Computed values

A Si vacancy (charge +2; 3.9 Å into the 4H-SiC from the interface at the C face (000-1) of 4H-SiC; nearest its centre are C at 0.5 Å, C at 1.6 Å and C at 1.6 Å) in a stack of polar-face SiO2/4H-SiC interface model 4 was studied in PBEsol on HSE06 geometries (remark: atoms' shifts narrowly missed their lab check; one small model of the interface; atoms move off their sites), where its initial-state C 1s binding-energy shift caused by the defect (one atom 0.5 Å from the defect's centre) equals 4.29 eV, its initial-state C 1s binding-energy shift caused by the defect (mean over 2 atoms 1.6 Å from the defect's centre) equals 1.86 eV, its initial-state C 1s binding-energy shift caused by the defect (one atom 1.7 Å from the defect's centre) equals 1.81 eV, its initial-state Si 2p binding-energy shift caused by the defect (mean over 4 atoms 3.0 Å from the defect's centre, the lower in value of 2 sorts there) equals 0.86 eV, its initial-state Si 2p binding-energy shift caused by the defect (mean over 2 atoms 3.0 Å from the defect's centre, the higher in value of 2 sorts there) equals 0.92 eV and its initial-state Si 2p binding-energy shift caused by the defect (one atom 3.1 Å from the defect's centre, the lower in value of 2 sorts there) equals 0.95 eV.